DFT results

Crystal  System  Theory  Remark  Energy relative to the bulk rock salt (Fm-3m) phase and free H2O at 0 K [meV per cation]
8-cation-layer free-standing (100) slab of NaCl-type MgO (Fm-3m)  2 by 2 cell, each surface having taken up 1 H₂O for every 35 Å²  PBEsol on r2SCAN+rVV10 geometries  not checked against measurements  100.2